First-principles data

Compound  Symmetry  Case  Method  Result  measured
MgLu2Se4  R-3m  temperature: 300, bands: hse06, carriers: holes, doping: 19  AMSET (r2SCAN's bands fitted to HSE06's, with spin-orbit coupling)  Seebeck coefficient calculated with AMSET at 300 K and a hole concentration of 10¹⁹ cm⁻³ 292 μV K⁻¹  -
CdSb2S4  C2/m  -  hybrid DFT (HSE06)  computed band gap 1.93 eV  -
LaSBr  P21/c  -  DFT (r2SCAN)  r2SCAN-calculated ε_inf 4.83  -
YKI3  P63/m  -  r2SCAN+rVV10  ρ_calc 4.21 g cm⁻³; signed distance to the hull of all other phases (positive above) 75 meV/atom; cohesive energy per atom 3.42 eV/atom; total DOS at the Fermi energy 0.50 per eV per atom  -
Y2B3C2  Cmmm  -  anisotropic Eliashberg theory in r2SCAN  superconducting transition temperature from anisotropic Eliashberg theory with the r2SCAN functional 3.8 K  -
S4Cl  Imm2  -  r2SCAN+rVV10  computed band gap 2.06 eV  -
Sn2ZrSeS5  P3m1  -  r2SCAN+rVV10  effective mass of electrons 0.61 m_0  -
MgP  Fm-3m  -  DFT (r2SCAN)  computed band gap 0.00 eV  -
Be2NaCsCl6  P1  -  r2SCAN+rVV10  ΔE_f -1.95 eV/atom  -
GaTeI  Pnnm  -  DFT (r2SCAN)  electronic dielectric constant 6.68  -
GaZr2Sb3  P-4m2  -  DFT (r2SCAN)  ΔE_f -0.66 eV/atom  -
o-LiBH4  -  -  rev-vdW-DF2  ρ_calc 0.72 g cm⁻³; signed distance to the hull of all other phases (positive above) -55 meV/atom  density 0.68 g/cm³
La2Ge5Si  Amm2  -  r2SCAN+rVV10  volume 21.4 Å³ per atom  -
Ta2CoSi2  P4/mbm  -  DFT-PBE  volume 14.3 Å³ per atom  -
TaSn2AlO8  P2  -  DFT (r2SCAN)  effective hole mass m_h* along the direction of largest mass 13.06 m_0; separation ΔE between the top valence band and the next lower band at the hole band edge 0.19 eV; smallest splitting between the lowest and next conduction bands near the conduction band minimum 0.65 eV; smallest energy separation to the next band among states near the valence band maximum 0.09 eV  -
Pt2Si  Fm-3m  -  DFT (r2SCAN)  net magnetic moment μ 0.00 μ_B/atom  -
Rh6LaSr4P6  Im-3m  -  DFT-PBEsol  mean linear thermal expansion coefficient at 300 K (full QHA, PBEsol) 11.0 10⁻⁶/K; magnitude ratio of negative to positive mode contributions to the CTE at 300 K (PBEsol) 0.0 %  -
ScB2C2  Pmc21  -  DFT (r2SCAN)  ρ_calc 3.07 g cm⁻³; signed distance to the hull of all other phases (positive above) 101 meV/atom; cohesive energy per atom 6.77 eV/atom; total DOS at the Fermi energy 0.34 per eV per atom  ScB2C2 (Pbam): density 3.35 g/cm³ (from unit cell)
AlTlLi2S4  I-42m  -  hybrid DFT (HSE06)  computed band gap 2.47 eV  -
Zr2CuTe4  Fd-3m  -  DFT (r2SCAN)  ΔE_f -0.85 eV/atom  -
AlWO4  C2/m  gap: HSE06, wavelength: 589, thickness: 500  r2SCAN with independent particles and HSE06's gap  absorption coefficient at 589 nm 0.00 per μm; theoretical maximum solar cell efficiency for a film 500 nm thick 9.7 %; independent-particle electronic dielectric constant 5.36  -
InNbS2  P-6m2  -  DFT (r2SCAN)  volume 20.8 Å³ per atom  -
InKCl3F  P-6  -  DFT (r2SCAN)  ρ_calc 2.53 g cm⁻³; cohesive energy per atom 3.32 eV/atom  -
Bi2SrBaLi2  P-3m1  -  r2SCAN+rVV10  conduction-band density of states effective mass 1.20 m_0; minimum directional electron effective mass 0.29 m_0; electron effective mass in the heaviest direction 1.17 m_0; splitting between the lowest and next conduction bands at the conduction band minimum 0.88 eV; hole density-of-states effective mass 0.32 m_0; hole effective mass in the lightest direction 0.10 m_0  -